First-principles data

| Crystal | System | Functional | Remark | Result |
|---|---|---|---|---|
| the reaction H2* → 2 H* on Ir(111) precovered with 5.8 N per nm² | 1.03 nm² cell | harmonic transition-state theory on r²SCAN+rVV10//rev-vdW-DF2 | the same calculation in rev-vdW-DF2 missed its lab check on clean surfaces' barriers; a stray imaginary mode, so a lower structure may lie near; the saddle is mainly another motion than the bond's breaking | log10 of the forward rate constant in s⁻¹ at 200 °C 11.8; log10 of the forward rate constant in s⁻¹ at 300 °C 11.7; log10 of the forward rate constant in s⁻¹ at 400 °C 11.7 |
| the reaction Rh(CH2CHCH2)2* → Rh(CH2CHCH2)* + CH2CHCH2* on Rh(100) | - | harmonic transition-state theory on RPBE//rev-vdW-DF2 | - | log10 of the forward rate constant in s⁻¹ at 200 °C 10.3; log10 of the forward rate constant in s⁻¹ at 300 °C 10.8; log10 of the forward rate constant in s⁻¹ at 400 °C 11.1; log10 kb (s⁻¹ per site, unit coverages) at 300 °C 9.1 |
| reaction Ru(CH2CHCH2)2(cod)* → Ru(CH2CHCH2)(CH2CCH2)(cod)* + H* on Ru(0001) precovered with 10.1 H per nm² | 1.59 nm² cell, cod: 1,5-cyclooctadiene | harmonic transition-state theory on optB88-vdW//rev-vdW-DF2 | the same calculation in rev-vdW-DF2 missed its lab check on clean surfaces' barriers; the search may have missed a lower arrangement of the layer; may be too fast, as any rise to the separated fragments isn't counted | log10 of the forward rate constant in s⁻¹ at 200 °C 4.3; log10 of the forward rate constant in s⁻¹ at 300 °C 5.8; log10 of the forward rate constant in s⁻¹ at 400 °C 6.8 |
| reaction Cu(hfac)(vtms)* + H* → Cu(vtms)* + Hhfac* on Al/Cu-terminated η2-CuAl(001) (axes b < c < a) | Hhfac: hexafluoroacetylacetone (enol), hfac: hexafluoroacetylacetonate, vtms: vinyltrimethylsilane, SiC5H12 | harmonic transition-state theory on r²SCAN+rVV10//rev-vdW-DF2 | the same calculation in rev-vdW-DF2 missed its lab check on barriers; the saddle is only one stage's, and another may be higher; DFT didn't follow the whole path | log10 of the forward rate coefficient in s⁻¹ per surface site at 200 °C, for unit coverages of the reactants -2.0; log10 of the forward rate coefficient in s⁻¹ per surface site at 300 °C, for unit coverages of the reactants 0.6; log10 of the forward rate coefficient in s⁻¹ per surface site at 400 °C, for unit coverages of the reactants 2.4; log10 kb (s⁻¹ per site, unit coverages) at 300 °C 1.1 |